formula, case, theory, remark, result
the reaction Ru(acac)2(CO)2* + O* → Ru(acac)(CO)2* + CH3C(O)2CHC(CH3)O* on Ru(10-15), acac: acetylacetonate, rev-vdW-DF2, this method puts whole depositions too far uphill, "energy change of the surface reaction, each species adsorbed on its own -1.93 eV"
aqueous [Zn(H3SiO4)2(H2O)3], "trigonal bipyramidal, singlet, ligand bound by 2 O, protonated at O ×6; ligand, in any protonation state: silicate", B3LYP-D4/C-PCM with 12 explicit outer waters, -, mean zinc–ligand oxygen bond length 2.012 Å; mean Zn–O(H2O) bond length 2.139 Å; number of H-bonds donated to outer-shell waters 9; total number of HBs accepted from the outer solvating waters 7
a free-standing (112) film of 8 cation layers cut from tetragonal (P42/nmc) Hf0.5Zr0.5O2, "indexed on a 3.6 × 3.6 × 5.2 Å cell, Hf and Zr in alternate planes, with 1 HF taken up on each face per 37 Å² cell", r²SCAN+rVV10, not checked against measurements; it may have no barrier to the lower form; only metastable, "surface energy σ (mean of both faces, relative to the crystal and free HF at 0 K) 0.68 J/m2; energy measured from the monoclinic (P21/c) bulk and a reservoir of free HF at 0 K 288.5 meV per cation; energy relative to the most stable structure found for this film 20 meV per cation"
"Cl/Si0.5Ge0.5(100)-(2×1) (two Cl per dimer, one on each atom)", "reaction PCl3 → PCl2* + Cl* (opening one of the surface's Si-Ge bonds), in-plane cell area 1.22 nm²", rev-vdW-DF2//r²SCAN+rVV10, not checked against measurements; one random arrangement of the alloy, "reaction energy before product desorption, relative to the separated reactants 0.65 eV"
isolated neutral He–Ne diatomic system, "lowest potential curve found, separated-atom asymptote set to zero", scalar-relativistic PBE0, the same calculation in r2SCAN missed its lab check on noble gases' repulsion below 80 eV, two-body interaction energy at 2 Å separation 0.122 eV; two-body interaction energy at 2.2 Å separation 0.043 eV; two-body interaction energy at 2.4 Å separation 0.012 eV
gas-phase reaction Ba(OAc)2 → Ba(OAc) + OAc, -, ωB97M-V//PBE0-D3(BJ), not checked against measurements, ΔH_diss(298 K) of the bond 534.8 kJ/mol; reaction Gibbs free energy at 298 K and 1 bar 488 kJ/mol; reaction Gibbs free energy at 500 K and 1 bar 452 kJ/mol; reaction Gibbs free energy at 700 K and 1 bar 417 kJ/mol
rutile TiO2, "(100) film clamped to the lattice of RhO2, space group Pnn2, the ideal rutile cell's axes, single domain at 0 K and fixed strain", r²SCAN+rVV10 with PBEsol's Born charges and ε∞, "this method missed its lab check; the cell is polar, so this may be a frozen ferroelectric's response; undoped rutile TiO2 comes out much too soft", out-of-plane ε_r between E = −1 and +1 MV/cm 156; out-of-plane polarization change ΔP_⊥ under an applied field of 1 MV/cm 13.76 μC/cm²; dielectric energy storage density under a field of 1 MV/cm perpendicular to the film 7.01 J/cm³
monoclinic ZrO2, "F interstitial defect, M_tot = 1 μ_B at q = 0, M_tot = 0 μ_B at q = -1, metastable state at q = 0", HSE06, -, (0/-) charge transition level above the VBM 1.22 eV; (0/-) charge transition level below the CBM 4.07 eV
the aqueous cleavage of the Si-Si bond of SiH2(SiH3)-SiH3 (a cluster model of silicon) by acid hydrolysis with H3O⁺, "3 further explicit waters, etchant at 1 mol/L, direct path with no adduct", r²SCAN-D4/SMD//B3LYP-D4, "this method missed its lab check; the change with temperature is unreliable; probably too high, as the hydronium must stay beside the bond", lg(k/s⁻¹) per bond from Eyring theory at 80 °C and c(etchant) = 1 mol/L -13.6; lg(k/s⁻¹) per bond from Eyring theory at 160 °C and c(etchant) = 1 mol/L -10.5
rock salt GaN with Mg on 8.33% of the cation sites and Hf on 8.33% of the cation sites, "stress-free, one quasi-random Ga40Mg4Hf4N48 cell", PBEsol, not checked against measurements, unit-cell parameter a 4.266 Å
an isolated pair of neutral F and Sr atoms, "lowest electronic state found, relative to the separate atoms", scalar-relativistic LDA, not checked against measurements, two-body interaction energy at 1.6 Å separation -3.474 eV; two-body interaction energy at 1.8 Å separation -5.890 eV
a-SiO2 (4.1 OH/nm²), "reaction [C2H2N3]* + HfCp(NMe2)3 → NMe2* + [C2H2N3]Hf(C5H5)(NMe2)2 (HfCp(NMe2)3 = (cyclopentadienyl)tris(dimethylamido)hafnium) at a full inhibitor layer of 1,2,4-triazole (bound by triazole + OH* → C2H2N3* + H2O; 3.4 per nm²), less one molecule per cell,, at a gas pressure of 10 Pa, in a 1.45 nm² simulation cell", transition-state theory on HSE06-D3(BJ)//r²SCAN+rVV10, not checked against measurements; a higher saddle may lie on the way; an unconfirmed saddle; one patch of a glass that a learned potential made; the by-product is still bonded; the slab has a lower form; with estimated vibrations, "log10 of the net rate per site in s⁻¹ at 150 °C, ignoring competing reactions -2.1; log10 of the net rate per site in s⁻¹ at 250 °C, ignoring competing reactions -2.5; log10 of the net rate per site in s⁻¹ at 350 °C, ignoring competing reactions -2.7"